Calculations on CsVSe$_{2}$ (C2/c) with DFT-r2SCAN yield a formation energy per atom of -1.20 eV/atom.
With MACE-MPA-0 (machine-learned potential), we obtain for SrY3Au4Al4 (Pm) a formation energy per atom of -0.74 eV/atom.
Calculations on scheelite lutetium orthovanadate with vdW-DF (remark: doubtful: it includes the strain energy of another functional's geometry) yield a formation energy per atom of -3.19 eV/atom.
Calculations on Mg$_{6}$S$_{5}$Se (R3) with DFT-PBEsol yield a formation energy per atom of -1.39 eV/atom.
With DFT-PBEsol, we obtain for In5P4Sb (Cm) a formation energy per atom of -0.16 eV/atom.
Calculations on InSbS$_{3}$ (C2/m) with rVV10 yield a formation energy per atom of -0.46 eV/atom.
Calculations on Pt$_{2}$AgB (R3m) with DFT-HSE06 (remark: doubtful: it includes the strain energy of another functional's geometry) yield a formation energy per atom of -0.20 eV/atom.
Calculations on Zr$_{4}$Ti$_{2}$Ge$_{3}$ (Amm2) with OFR2 (remark: doubtful: it includes the strain energy of another functional's geometry) yield a formation energy per atom of -0.60 eV/atom.
Calculations on CaIrSn (P-62m) with r2SCAN+SOC yield a formation energy per atom of -0.58 eV/atom.
With DFT-HSE06, we obtain for Ti$_{5}$In$_{2}$Sn (I4/mmm) (remark: doubtful: it includes the strain energy of another functional's geometry) a formation energy per atom of -0.28 eV/atom.
Calculations on Mg$_{6}$IrPd$_{2}$ (P-3m1) with SevenNet-l3i5 (machine-learned potential) yield a formation energy per atom of -0.40 eV/atom.
Calculations on CdHg$_{5}$S$_{3}$Se$_{3}$ (Cm) with DFT-r2SCAN yield a formation energy per atom of -0.30 eV/atom.
Calculations on ScAu$_{5}$ (C2/m) with BLYP (remark: doubtful: it includes the strain energy of another functional's geometry) yield a formation energy per atom of -0.31 eV/atom.
Calculations on Fe$_{4}$CoNi$_{15}$ (P4/mmm) with DFT-PBEsol yield a formation energy per atom of -0.06 eV/atom.
Calculations on Fe$_{2}$Pd$_{8}$Sb (C2/m) with DFT-HSE06 (remark: doubtful: it includes the strain energy of another functional's geometry) yield a formation energy per atom of -0.44 eV/atom.
With DFT-HSE06, we obtain for SrAs$_{2}$S$_{4}$ (P1) a formation energy per atom of -0.72 eV/atom.